1. Ba3Au4Sb4 (space group C2/m): r2SCAN+rVV10 interband ε2 (3 eV) 11, interband ε2 (5 eV) 7.3